Calculated properties

compound; symmetry; system; theory; result
Ni8AgCu3Sn4; P4/mmm; substitutional Zn impurity at the Sn site (Zn_Sn) (next to 4 Ag, 2 Cu and 8 Ni), 1 in 8; DFT-r2SCAN; mean density of states in a window of roughly ±0.4 eV centred on E_F 0.483 states/eV per atom
MgMn2Pd5; I4/mmm; -; DFT-PBEsol; "mean density of states in a window of roughly ±0.4 eV centred on E_F 0.480 states/eV per atom; maximum site-projected spin moment 3.710 Bohr magnetons"
Rh3Ni; I4/mmm; neutral Rh-site vacancy (V_Rh) (site 1 of 2), 32-atom cell; DFT-r2SCAN; "mean density of states in a window of roughly ±0.4 eV centred on E_F 1.248 states/eV per atom; near-E_F spin polarization -18.11 %; maximum site-projected spin moment 1.060 Bohr magnetons"
Mn6BGe2; P-62m; neutral Mn-site vacancy (V_Mn) (13-fold site), 27-atom cell; DFT (LDA); "mean density of states in a window of roughly ±0.4 eV centred on E_F 1.143 states/eV per atom; near-E_F spin polarization 7.73 %; total spin moment m_s of the cell 40.66 Bohr magnetons; maximum site-projected spin moment 2.656 Bohr magnetons"